Calculations on Ba2YReO6 [Fm-3m] with r2SCAN, with independent particles yield a thin-film extinction coefficient (k) at λ = 365 nm of 0.19 and a refractive index n of the film at 365 nm of 2.62.

Calculations on MnIrO4 [I41md] with r2SCAN with the gap of HSE06, with independent particles yield a thin-film extinction coefficient (k) at λ = 365 nm of 1.83 and a refractive index n of the film at 365 nm of 2.40.

Calculations on CaRu₂P₂ [I4/mmm] with r2SCAN+rVV10, with independent particles yield a thin-film extinction coefficient (k) at λ = 365 nm of 1.95 and a refractive index n of the film at 365 nm of 2.39.

With r2SCAN, with independent particles, we obtain for HfTe [P-6m2] a thin-film extinction coefficient (k) at λ = 365 nm of 2.01 and a refractive index n of the film at 365 nm of 2.75.

With r2SCAN, with independent particles, we obtain for Ba3TaO6 [C2/m] a thin-film extinction coefficient (k) at λ = 365 nm of 0.01 and a refractive index n of the film at 365 nm of 2.01.

Calculations on dihafnium selenide [P6₃/mmc] with r2SCAN, with independent particles yield a thin-film extinction coefficient (k) at λ = 365 nm of 2.00 and a refractive index n of the film at 365 nm of 3.07.

Calculations on MgZnAl2 [Cmcm] with r2SCAN, with independent particles yield a thin-film extinction coefficient (k) at λ = 365 nm of 4.29 and a refractive index n of the film at 365 nm of 1.03.

With r2SCAN+rVV10, with independent particles, we obtain for BaCaBi [P4/nmm] a thin-film extinction coefficient (k) at λ = 365 nm of 2.14 and a refractive index n of the film at 365 nm of 2.76.

Calculations on Ba₃Ge₆O₉N₄ [P3] with r2SCAN with the gap of HSE06, with independent particles yield a thin-film extinction coefficient (k) at λ = 365 nm of 0.00 and a refractive index n of the film at 365 nm of 1.91.

With r2SCAN+rVV10, with independent particles, we obtain for Sr2Au9Zn3 [C222] a thin-film extinction coefficient (k) at λ = 365 nm of 2.13 and a refractive index n of the film at 365 nm of 1.59.

Calculations on Ta₃WS₈ [Imm2] with r2SCAN+rVV10, with independent particles yield a thin-film extinction coefficient (k) at λ = 365 nm of 1.28 and a refractive index n of the film at 365 nm of 3.30.

Calculations on Ti₈N₇ [Fm-3m] with r2SCAN, with independent particles yield a thin-film extinction coefficient (k) at λ = 365 nm of 1.40 and a refractive index n of the film at 365 nm of 1.63.

With r2SCAN+U with the gap of HSE06, with independent particles, we obtain for copper molybdate-III [P-1] a thin-film extinction coefficient (k) at λ = 365 nm of 0.18 and a refractive index n of the film at 365 nm of 2.90.

With r2SCAN+U with the gap of HSE06, with independent particles, we obtain for InV3O9 [C2/c] a thin-film extinction coefficient (k) at λ = 365 nm of 0.00 and a refractive index n of the film at 365 nm of 2.17.

With r2SCAN, with independent particles, we obtain for TaNbReB4 [Imm2] a thin-film extinction coefficient (k) at λ = 365 nm of 2.47 and a refractive index n of the film at 365 nm of 2.56.

Calculations on BaAu₁₀Pb [Pmmm] with r2SCAN, with independent particles yield a thin-film extinction coefficient (k) at λ = 365 nm of 2.22 and a refractive index n of the film at 365 nm of 1.93.

With r2SCAN, with independent particles, we obtain for VFeCoGa [F-43m] a thin-film extinction coefficient (k) at λ = 365 nm of 3.32 and a refractive index n of the film at 365 nm of 2.51.

Calculations on Ti₄MnRu₃ [P4/mmm] with r2SCAN, with independent particles yield a thin-film extinction coefficient (k) at λ = 365 nm of 3.55 and a refractive index n of the film at 365 nm of 3.60.

With r2SCAN, with independent particles, we obtain for Na₂Sr₆Ir [Fm-3m] a thin-film extinction coefficient (k) at λ = 365 nm of 1.56 and a refractive index n of the film at 365 nm of 0.99.

Calculations on Dy₃Mg₈ [R-3m] with r2SCAN+rVV10, with independent particles yield a thin-film extinction coefficient (k) at λ = 365 nm of 2.91 and a refractive index n of the film at 365 nm of 1.60.

With r2SCAN, with independent particles, we obtain for TiCrAs2 [Pmma] a thin-film extinction coefficient (k) at λ = 365 nm of 2.19 and a refractive index n of the film at 365 nm of 2.81.

With r2SCAN+U with the gap of HSE06, with independent particles, we obtain for Cu₄O₃ [I4₁/amd] a thin-film extinction coefficient (k) at λ = 365 nm of 0.79 and a refractive index n of the film at 365 nm of 2.70.

Calculations on SrRh₂Ga₂ [Fddd] with r2SCAN, with independent particles yield a thin-film extinction coefficient (k) at λ = 365 nm of 2.25 and a refractive index n of the film at 365 nm of 1.82.

Calculations on silicon ditelluride [R-3m] with r2SCAN, with independent particles yield a thin-film extinction coefficient (k) at λ = 365 nm of 1.76 and a refractive index n of the film at 365 nm of 3.68.

With r2SCAN with the gap of HSE06, with independent particles, we obtain for nickel tantalate [P4₂/mnm] a thin-film extinction coefficient (k) at λ = 365 nm of 0.00 and a refractive index n of the film at 365 nm of 2.34.

With r2SCAN+rVV10, with independent particles, we obtain for MnAl3 [I4/mmm] a thin-film extinction coefficient (k) at λ = 365 nm of 3.35 and a refractive index n of the film at 365 nm of 2.75.

With r2SCAN with the gap of HSE06, with independent particles, we obtain for Mn₂TeO₆ [P4₂/mnm] a thin-film extinction coefficient (k) at λ = 365 nm of 2.00 and a refractive index n of the film at 365 nm of 1.87.

Calculations on NiCu₃ [Pm-3m] with r2SCAN, with independent particles yield a thin-film extinction coefficient (k) at λ = 365 nm of 2.61 and a refractive index n of the film at 365 nm of 1.55.

Calculations on ruthenium trioxide [P6₃22] with r2SCAN, with independent particles yield a thin-film extinction coefficient (k) at λ = 365 nm of 2.49 and a refractive index n of the film at 365 nm of 1.14.

Calculations on TiVO3 [R-3] with r2SCAN with the gap of HSE06, with independent particles yield a thin-film extinction coefficient (k) at λ = 365 nm of 0.15 and a refractive index n of the film at 365 nm of 1.34.

With r2SCAN+rVV10 with the gap of HSE06, with independent particles, we obtain for Cu2CdGeTe3S [Cm] a thin-film extinction coefficient (k) at λ = 365 nm of 1.17 and a refractive index n of the film at 365 nm of 3.30.

With r2SCAN, with independent particles, we obtain for KLi₄Pb₈ [I4/mmm] a thin-film extinction coefficient (k) at λ = 365 nm of 3.29 and a refractive index n of the film at 365 nm of 1.59.